Cu(111) under 3% of biaxial compression by r2SCAN+rVV10 => work function 5.09 eV
Co(0001) with Ir in a quarter of its top layer by RPBE (remark: the added element's arrangement is assumed) => work function 4.95 eV